Computed values

Crystal; Case; Method; Remark; Shortest edge of the pseudocubic cell [Å]; Middle edge of the pseudocubic cell [Å]; Longest edge of the pseudocubic cell [Å]
monoclinic HfO2, space group P21/c, doped with lanthanum (6.25% of cation sites) and containing 1.56% compensating oxygen vacancies; εxx = εyy = +3% referred to the polar phase's (111) plane, this phase's own lowest-energy orientation, one SQS realization, Hf30La2O63; r2SCAN meta-GGA; not checked against measurements; 5.015; 5.186; 5.351
non-polar orthorhombic (Pbcn) HfO2 with Al on 3.12% of the cation sites and H on 1.56% of the anion sites; stress-free, one quasi-random Hf31AlO63H cell; DFT-LDA; not checked against measurements; 4.878; 5.130; 5.626
antipolar Pbca Hf0.5Zr0.5O2 co-doped with 12.5% Gd on the cation sublattice and 6.25% F on the anion sublattice; stress-free, Hf14Zr14Gd4O60F4 SQS supercell, one configuration; DFT-LDA; not checked against measurements; 5.025; 5.078; 5.226
scandium and vanadium co-doped ZrO2, antipolar orthorhombic phase (Pbca), at 9.38% and 9.38% of cation sites, respectively; stress-free, Zr26Sc3V3O64 SQS supercell, one configuration; r2SCAN meta-GGA; not checked against measurements; 5.002; 5.070; 5.233